Within r²SCAN, the BaCO3(001) surface [No. 63] is found to have a VBM depth below vacuum of 5.04 eV.

The (101) facet of MnSbO(BO3) [No. 62] was studied in r2SCAN+U, where its VBM depth below vacuum equals 5.22 eV.

Within r²SCAN, the alpha-Al2O3(0001) surface is found to have a VBM depth below vacuum of 6.63 eV.

Within r2SCAN+U, the MnFeF5(201) surface [No. 62] is found to have a VBM depth below vacuum of 6.72 eV.

The (101) surface of S [Pnnm] was studied in r2SCAN+rVV10, where its VBM depth below vacuum equals 6.16 eV.

Within r²SCAN, the (001) facet of keutschite (AgCu2AsS4) is found to have a VBM depth below vacuum of 5.23 eV.

Within r²SCAN, the BeV2O6(100) surface [No. 96] is found to have a VBM depth below vacuum of 8.84 eV.

the aragonite CaCO3(102) surface [No. 62] was studied in r²SCAN, where its VBM depth below vacuum equals 5.88 eV.

the BiGeTe3(0001) surface [No. 162] was studied in r2SCAN+rVV10, where its VBM depth below vacuum equals 5.25 eV.

Within r²SCAN, the monoclinic CrS(110) surface is found to have a VBM depth below vacuum of 5.39 eV.

Within r²SCAN, the Cs2AgScF6(110) surface [No. 225] is found to have a VBM depth below vacuum of 6.29 eV.

the Sb2TeS2(100) surface [No. 13] was studied in r2SCAN+rVV10, where its VBM depth below vacuum equals 5.41 eV.

Within r2SCAN+rVV10, the monoclinic N2O4(100) surface is found to have a VBM depth below vacuum of 7.80 eV.

Within r2SCAN+rVV10, the Cs2MgTe2(100) surface [No. 132] is found to have a VBM depth below vacuum of 3.59 eV.

Within r2SCAN+rVV10, the Na2SrSnSe4(110) surface [No. 121] is found to have a VBM depth below vacuum of 4.70 eV.

Within r²SCAN, the PbBiOF3(102) surface [No. 129] is found to have a VBM depth below vacuum of 6.42 eV.

Within r²SCAN, the orthorhombic CaMnO3(121) surface is found to have a VBM depth below vacuum of 6.36 eV.

Within r²SCAN, the Ba2Sb2Te5(001) surface [No. 14] is found to have a VBM depth below vacuum of 4.39 eV.

Within r²SCAN, the (130) surface of TlCu3Ti2S5 [Cmcm] is found to have a VBM depth below vacuum of 4.13 eV.

the C5H4(100) surface [No. 8] was studied in r2SCAN+rVV10, where its VBM depth below vacuum equals 4.06 eV.

Within r²SCAN, the AlPO4(101) surface [No. 74] is found to have a VBM depth below vacuum of 7.83 eV.

the RbAg(NO3)F(010) surface [No. 34] was studied in r²SCAN, where its VBM depth below vacuum equals 5.24 eV.

the wurtzite-derived BeCN2(010) surface was studied in r²SCAN, where its VBM depth below vacuum equals 6.62 eV.

The (103) surface of BaMgTe2 [Pnma] was studied in r2SCAN+rVV10, where its VBM depth below vacuum equals 4.81 eV.